Computed values

Q: What does r²SCAN with half a core hole give for an O atom (neighbours Ga at 1.83 Å (which has 4 O), Zn at 1.99 Å (4 O), In at 2.04 Å (5 O)) in low-density amorphous InGaZnO4 (5.24 g/cm³) (defect-free cell from quench 7, reconstructed into a lower-energy geometry, 1 eV spectral smearing, energy scale anchored to the experimental peak of ZnO) (remark: not checked against measurements; a learned potential made the glass)?
A: The peak absorption cross section at the oxygen K edge (1st peak out of 3) is 0.97 Mb, the σ_abs at O K-edge peak 2 of 3 is 0.89 Mb and the photoabsorption cross-section σ at the 3rd of 3 O K-edge peaks is 0.90 Mb.

Q: What does LAK with a full core hole on r²SCAN geometries give for an O atom (of a hydroxyl; neighbours Ga at 1.88 Å (which has 4 O), Ga at 1.91 Å (5 O); H at 0.984 Å; 0.98 Å from the defect) at interstitial H (charge +1; as a hydroxyl; nearest metals Ga at 2.6 Å, Ga at 2.6 Å, Ga at 2.7 Å, Ga at 3.1 Å and In at 3.3 Å) in amorphous In-Ga oxide (In:Ga = 1:2) (1 eV broadening, energy scale calibrated to ZnO's measured peak) (remark: not checked against measurements; a learned potential made the glass; includes a lasting rearrangement of the glass)?
A: The absorption cross-section at the only O K-edge peak is 1.38 Mb.

Task: estimate the LAK with a full core hole on r²SCAN geometries result for an O atom (neighbours Ga at 1.93 Å (which has 4 O), In at 2.18 Å (6 O), In at 2.26 Å (4 O), In at 2.27 Å (6 O); 2.56 Å from the defect) at an O vacancy (charge 0; the missing O was bonded to 2 In and 1 Ga; nearest metals In at 1.5 Å, In at 1.8 Å, Ga at 2.2 Å, In at 3.6 Å and Ga at 3.7 Å) in amorphous In-Ga-Zn oxide (In:Ga:Zn = 3:2:1) (1 eV broadening, energy scale calibrated to ZnO's measured peak) (remark: not checked against measurements; a learned potential made the glass; the structure isn't a minimum in HSE06).
Answer: peak absorption cross section at the oxygen K edge (1st peak out of 3) 0.87 Mb, σ_abs at O K-edge peak 2 of 3 0.81 Mb and photoabsorption cross-section σ at the 3rd of 3 O K-edge peaks 0.43 Mb

Task: estimate the LAK with a full core hole on r²SCAN geometries result for an O atom (neighbours Ga at 1.87 Å (which has 4 O), Zn at 2.06 Å (5 O), In at 2.08 Å (5 O), Zn at 2.31 Å (5 O)) in amorphous phase of In-Ga-Zn-O with 1:1:2 cation stoichiometry (melt-quench model no. 8, without defects, 1 eV smearing, energy calibration from the experimental ZnO peak position) (remark: not checked against measurements; a learned potential made the glass).
Answer: peak absorption cross section at the oxygen K edge (1st peak out of 3) 0.84 Mb, σ_abs at O K-edge peak 2 of 3 0.88 Mb and photoabsorption cross-section σ at the 3rd of 3 O K-edge peaks 0.36 Mb

Q: What does LAK with a full core hole on r²SCAN geometries give for an O atom (neighbours Ga at 1.92 Å (which has 4 O), In at 2.13 Å (6 O), In at 2.30 Å (6 O), In at 2.34 Å (6 O)) in amorphous phase of In-Ga-Zn-O with 4:1:1 cation stoichiometry (melt-quench model no. 6, without defects, 1 eV smearing, energy calibration from the experimental ZnO peak position) (remark: not checked against measurements; a learned potential made the glass)?
A: The peak absorption cross section at the oxygen K edge (1st peak out of 2) is 1.32 Mb and the σ_abs at O K-edge peak 2 of 2 is 0.81 Mb.

Task: estimate the r²SCAN with a full core hole result for an O atom (neighbours Ga at 1.88 Å (which has 5 O), Zn at 1.95 Å (4 O), Zn at 2.00 Å (4 O), In at 2.42 Å (6 O)) in amorphous phase of In-Ga-Zn-O with 1:4:1 cation stoichiometry (melt-quench model no. 3, without defects, 1 eV smearing, energy calibration from the experimental ZnO peak position) (remark: not checked against measurements; a learned potential made the glass).
Answer: peak absorption cross section at the oxygen K edge (1st peak out of 3) 1.06 Mb, σ_abs at O K-edge peak 2 of 3 0.55 Mb and photoabsorption cross-section σ at the 3rd of 3 O K-edge peaks 0.57 Mb

Q: What does r²SCAN with a full core hole give for an O atom (neighbours Ga at 1.86 Å (which has 4 O), Ga at 1.86 Å (5 O), In at 2.25 Å (6 O)) in amorphous In-Ga-Zn oxide (In:Ga:Zn = 1:2:1) (defect-free, quenched sample 7, 1 eV broadening, energy scale calibrated to ZnO's measured peak) (remark: not checked against measurements; a learned potential made the glass)?
A: The peak absorption cross section at the oxygen K edge (1st peak out of 2) is 1.07 Mb and the σ_abs at O K-edge peak 2 of 2 is 1.00 Mb.

Task: estimate the LAK with a full core hole on r²SCAN geometries result for an O atom (neighbours In at 2.13 Å (which has 5 O), In at 2.13 Å (6 O), In at 2.14 Å (6 O), In at 2.35 Å (5 O)) in amorphous phase of In-Ga-Zn-O with 3:1:1 cation stoichiometry (melt-quench model no. 8, without defects, 1 eV smearing, energy calibration from the experimental ZnO peak position) (remark: not checked against measurements; a learned potential made the glass).
Answer: peak absorption cross section at the oxygen K edge (1st peak out of 2) 1.12 Mb and σ_abs at O K-edge peak 2 of 2 0.81 Mb

Task: estimate the r²SCAN with half a core hole result for an O atom (neighbours Ga at 1.81 Å (which has 4 O), Ga at 1.84 Å (4 O), Ga at 2.03 Å (5 O)) in am-Ga2O3 (melt-quench model no. 7, without defects, 1 eV smearing, energy calibration from the experimental ZnO peak position) (remark: not checked against measurements; a learned potential made the glass).
Answer: peak absorption cross section at the oxygen K edge (1st peak out of 4) 1.01 Mb, σ_abs at O K-edge peak 2 of 4 0.95 Mb, photoabsorption cross-section σ at the 3rd of 4 O K-edge peaks 0.91 Mb and photoabsorption cross-section σ at O K-edge peak 4 of 4 0.51 Mb

Q: What does r²SCAN with a full core hole give for an O atom (neighbours Ga at 1.89 Å (which has 4 O), In at 2.09 Å (5 O), In at 2.11 Å (5 O)) in amorphous phase of In-Ga-Zn-O with 2:1:1 cation stoichiometry (melt-quench model no. 6, without defects, 1 eV smearing, energy calibration from the experimental ZnO peak position) (remark: not checked against measurements; a learned potential made the glass)?
A: The peak absorption cross section at the oxygen K edge (1st peak out of 2) is 0.95 Mb and the σ_abs at O K-edge peak 2 of 2 is 0.93 Mb.

Q: What does LAK with a full core hole on r²SCAN geometries give for an O atom (of a hydroxyl; neighbours Zn at 1.98 Å (which has 4 O), Zn at 2.00 Å (4 O), Zn at 2.09 Å (4 O); H at 1.022 Å; 1.02 Å from the defect) at interstitial H (charge +1; as a hydroxyl; nearest metals Zn at 2.3 Å, Zn at 2.3 Å, Zn at 2.7 Å, Zn at 2.7 Å and Ga at 2.8 Å) in amorphous In-Ga-Zn oxide (In:Ga:Zn = 2:1:3) (1 eV broadening, energy scale calibrated to ZnO's measured peak) (remark: not checked against measurements; a learned potential made the glass)?
A: The peak absorption cross section at the oxygen K edge (1st peak out of 2) is 1.08 Mb and the σ_abs at O K-edge peak 2 of 2 is 1.13 Mb.

Q: What does LAK with a full core hole on r²SCAN geometries give for an O atom (neighbours Zn at 1.95 Å (which has 4 O), Zn at 2.00 Å (4 O), Zn at 2.01 Å (4 O), Zn at 2.02 Å (4 O)) in amorphous gallium-zinc oxide (1:5 Ga:Zn) (melt-quench model no. 3, without defects, 1 eV smearing, energy calibration from the experimental ZnO peak position) (remark: not checked against measurements; a learned potential made the glass)?
A: The peak absorption cross section at the oxygen K edge (1st peak out of 4) is 1.05 Mb, the σ_abs at O K-edge peak 2 of 4 is 0.91 Mb, the photoabsorption cross-section σ at the 3rd of 4 O K-edge peaks is 0.47 Mb and the photoabsorption cross-section σ at O K-edge peak 4 of 4 is 0.46 Mb.

Q: What does LAK with a full core hole on r²SCAN geometries give for an O atom (neighbours Ga at 1.86 Å (which has 3 O), In at 2.06 Å (5 O), In at 2.11 Å (5 O); 2.39 Å from the defect) at an O vacancy (charge 0; the missing O was bonded to 2 In and 1 Ga; nearest metals Ga at 1.6 Å, In at 1.9 Å, In at 2.6 Å, Ga at 3.1 Å and In at 3.6 Å) in amorphous indium-gallium oxide (2:1 In:Ga) (1 eV smearing, energy calibration from the experimental ZnO peak position) (remark: not checked against measurements; a learned potential made the glass)?
A: The peak absorption cross section at the oxygen K edge (1st peak out of 3) is 0.76 Mb, the σ_abs at O K-edge peak 2 of 3 is 0.88 Mb and the photoabsorption cross-section σ at the 3rd of 3 O K-edge peaks is 0.39 Mb.

Task: estimate the r²SCAN with half a core hole result for an O atom (neighbours Ga at 1.87 Å (which has 4 O), Ga at 1.89 Å (5 O), Ga at 1.99 Å (5 O)) in amorphous In-Ga oxide (In:Ga = 1:5) (defect-free, quenched sample 5, 1 eV broadening, energy scale calibrated to ZnO's measured peak) (remark: not checked against measurements; a learned potential made the glass).
Answer: peak absorption cross section at the oxygen K edge (1st peak out of 3) 1.16 Mb, σ_abs at O K-edge peak 2 of 3 0.97 Mb and photoabsorption cross-section σ at the 3rd of 3 O K-edge peaks 0.62 Mb

Q: What does r²SCAN with half a core hole give for an O atom (neighbours Zn at 1.97 Å (which has 4 O), Zn at 2.02 Å (4 O), Zn at 2.04 Å (4 O), In at 2.22 Å (6 O)) in amorphous indium-zinc oxide (1:3 In:Zn) (melt-quench model no. 5, without defects, 1 eV smearing, energy calibration from the experimental ZnO peak position) (remark: not checked against measurements; a learned potential made the glass)?
A: The peak absorption cross section at the oxygen K edge (1st peak out of 2) is 1.46 Mb and the σ_abs at O K-edge peak 2 of 2 is 0.51 Mb.

Task: estimate the r²SCAN with half a core hole result for an O atom (neighbours Zn at 1.91 Å (which has 4 O), Zn at 1.94 Å (4 O), Zn at 1.97 Å (4 O), Zn at 2.01 Å (5 O)) in amorphous phase of In-Ga-Zn-O with 1:3:2 cation stoichiometry (melt-quench model no. 5, without defects, 1 eV smearing, energy calibration from the experimental ZnO peak position) (remark: not checked against measurements; a learned potential made the glass).
Answer: peak absorption cross section at the oxygen K edge (1st peak out of 4) 0.87 Mb, σ_abs at O K-edge peak 2 of 4 1.10 Mb, photoabsorption cross-section σ at the 3rd of 4 O K-edge peaks 0.71 Mb and photoabsorption cross-section σ at O K-edge peak 4 of 4 0.77 Mb